{"compound": "RuCo6", "space_group": "C2/m", "method": "PET-OMat-S (machine-learned potential)", "lowest zone-centre optic mode frequency (negative when imaginary) [cm^-1]": 135.7}
{"compound": "monoclinic ordered In₀.₅Ga₀.₅S₀.₇₅Te₀.₂₅", "space_group": "Cm, monoclinic", "method": "PET-OMAD-S+D3(BJ) (machine-learned potential)", "lowest zone-centre optic mode frequency (negative when imaginary) [cm^-1]": 35.12}
{"compound": "orthorhombic ZrTiNbN₃", "space_group": "Imm2, orthorhombic", "method": "PET-OMAD-S (machine-learned potential)", "lowest zone-centre optic mode frequency (negative when imaginary) [cm^-1]": 132.4}
{"compound": "rhombohedral TaW₃", "space_group": "R3̄m, rhombohedral", "method": "DFT (PBE)", "lowest zone-centre optic mode frequency (negative when imaginary) [cm^-1]": 138.6}
{"compound": "rhombohedral ordered In₀.₅Ga₀.₅S", "space_group": "R3m, rhombohedral", "method": "PET-OMAD-S+D3(BJ) (machine-learned potential)", "lowest zone-centre optic mode frequency (negative when imaginary) [cm^-1]": 44.89}
{"compound": "rhombohedral ordered InP₀.₆As₀.₂Sb₀.₂", "space_group": "R3m, rhombohedral", "method": "DFT (PBE)", "lowest zone-centre optic mode frequency (negative when imaginary) [cm^-1]": 26.23}
{"compound": "rhombohedral CaGa₂Sb₂", "space_group": "R3̄m, rhombohedral", "method": "PET-MAD-S 1.6 (machine-learned potential)", "lowest zone-centre optic mode frequency (negative when imaginary) [cm^-1]": 59.56}
{"compound": "monoclinic ordered Sn₀.₅Si₀.₅O₂", "space_group": "C2, monoclinic", "method": "DFT (PBE)", "lowest zone-centre optic mode frequency (negative when imaginary) [cm^-1]": 71.11, "relative permittivity εr (electronic contribution, averaged over directions)": 2.559, "n∞ (orientational average)": 1.600}
{"compound": "TaVC", "space_group": "P3m1", "method": "DFT (PBE)", "lowest zone-centre optic mode frequency (negative when imaginary) [cm^-1]": 175.5}
{"compound": "CuInSe2", "space_group": "P3m1", "method": "DFT (PBEsol)", "lowest zone-centre optic mode frequency (negative when imaginary) [cm^-1]": 31.00}
{"compound": "HfZr2TiN2", "space_group": "Amm2", "method": "DFT (PBEsol)", "lowest zone-centre optic mode frequency (negative when imaginary) [cm^-1]": 47.49}
{"compound": "monoclinic PdSeS", "space_group": "P2₁/c, monoclinic", "method": "PET-OMAD-S (machine-learned potential)", "lowest zone-centre optic mode frequency (negative when imaginary) [cm^-1]": 22.26}